First-principles data

Compound & Symmetry & System & Method & Remark & Vacuum work function [eV] & experimental value \\
\hline
PtSeTe & - & 2D form & LDA & doubtful & 5.3 & - \\
molybdenum monophosphide & P6$_3$/mmc & (10$\bar{1}$0) surface, film thickness 8.3 Å & PBEsol & - & 4.8 & - \\
TiCu & - & (100)-oriented slab, thickness ≈ 8 Å & PBE & - & 3.6 & - \\
hcp elemental iron & P6$_3$/mmc & (0001) surface, film thickness 7.7 Å & rSCAN & doubtful & 5.3 & Fe (Im-3m): work function = 4.7 eV (approximate value, photoelectric) \\
copper tungsten sulfide & - & As substitutional on S (AsS) in a sheet, 25% As substitution & MS2 & doubtful & 5.7 & - \\
rock-salt TiN & Fm-3m & (001) surface, 19.1 Å film & rev-vdW-DF2 & - & 3.2 & TiN (Fm-3m): work function = 4.7 eV \\
Mg2CaSn2S5 & I4/mmm & (100) surface, 6.0 Å film & PW91 & - & 3.8 & - \\
RuCuAl$_4$ & I422 & (100) surface, film thickness 6.0 Å & PBE & - & 4.3 & - \\
FeCoPt$_2$ & Pmmm & (110) surface, film thickness 4.3 Å & BLYP & - & 4.7 & - \\
lutetium nickel borocarbide & I4/mmm & (100) surface, film thickness 6.8 Å & r2SCAN & - & 4.3 & - \\
ZrSnS$_2$Se$_2$ & P2/m & 2D form, number of layers: 1 & rVV10 & - & 6.0 & - \\
NbSSe & R3m & 2D form, 2-layer & rev-vdW-DF2 & doubtful & 5.8 & - \\
D022 TaAl3 & I4/mmm & (100) surface, 5.8 Å film & PBE & - & 4.4 & TaAl3 (phase not stated): work function = 3 eV (1500 K, approximate) \\
PtPdSi$_2$ & Pmn2$_1$ & (100) surface, film thickness 5.3 Å & PBEsol & - & 4.8 & - \\
MoReS$_4$ & Pm & 2D form, number of layers: 1 & PBE+D3(BJ) & - & 4.5 & - \\
niobium stannide & - & (111)-oriented slab, approximately 7 Å thick, with Zn on the outermost Sn sites & PBE & - & 4.7 & - \\
TiNiSi$_4$ & R$\bar{3}$m & (11$\bar{2}$0) surface, film thickness 5.5 Å & RPBE & - & 4.4 & - \\
TaNbC & P3m1 & (11$\bar{2}$0) surface, film thickness 6.2 Å & PBEsol & - & 3.6 & - \\
B2 CoFe & Pm-3m & (110) surface, 7.9 Å film & PBEsol & - & 5.0 & - \\
TaGa$_2$Al & I$\bar{4}$m2 & (100) surface, film thickness 5.7 Å & PBEsol & - & 4.6 & - \\
fcc metallic rhodium & - & (111) surface, film thickness 8.7 Å & SCAN & - & 5.2 & work function = 5.2 eV (single crystal, (111) face) \\
WSnTe$_4$ & Imma & (110) surface, film thickness 8.4 Å & r2SCAN & - & 5.1 & - \\
Pt$_2$Rh & P$\bar{3}$m1 & (0001) surface, film thickness 6.8 Å & WC & - & 5.6 & - \\
CaPd$_2$As$_2$ & I4/mmm & (100) surface, film thickness 4.4 Å & revPBE & - & 3.9 & - \\
tantalum(III) nitride & P$\bar{6}$2m & (10$\bar{1}$0) surface, film thickness 12.1 Å & PBE & - & 4.4 & TaN (phase not stated): work function = 4.3 eV (film, approximate, gate metal) \\
rutile VO2 & P42/mnm & (001) surface, 4.2 Å film & PBEsol & - & 4.8 & VO2 (P21/c): work function = 4.81 eV \\
ordered SnTe$_{0.5}$S$_{0.5}$Se & P2/m, No. 10 & two-dimensional crystal, number of layers: 2 & HSE06 & - & 5.7 & - \\
HgSnSe$_3$ & P3m1 & 2D form, number of layers: 1 & PBE+D3(BJ) & doubtful & 5.9 & - \\
HfTiSi$_4$ & F222 & (110) surface, film thickness 8.4 Å & PBEsol & - & 4.2 & - \\
IrCo3Ni2 & P-3m1 & (10-10) surface, 8.8 Å film & PBEsol & - & 4.9 & - \\
barium monosilicide & - & (001)-oriented slab, approximately 10 Å thick, with La on the outermost Ba sites & PBE & - & 2.9 & - \\
CSi4 & C2/m & (110) surface, 4.8 Å film & PBE & - & 4.6 & - \\